Q: What does HSE06 + transition-state theory with r²SCAN prefactors give for H interstitial in 5:1:3 (In:Ga:Zn) amorphous In-Ga-Zn oxide (168-atom sample no. 6) (remark: a learned potential made the glass; the activation energy is too high, to judge by measurements)?
A: The log D0 (base 10, D0 in cm²/s) from the Arrhenius relation D = D0 exp(-Ea/kT), q = +1, 100 to 400 °C is -0.8.

Q: What does r²SCAN + transition-state theory give for interstitial hydrogen in low-density amorphous InGaZnO₄ (4.75 g/cm³) (168-atom sample no. 6) (remark: a learned potential made the glass; the activation energy is too high, to judge by measurements)?
A: The log D0 (base 10, D0 in cm²/s) from the Arrhenius relation D = D0 exp(-Ea/kT), q = +1, 100 to 400 °C is -2.0.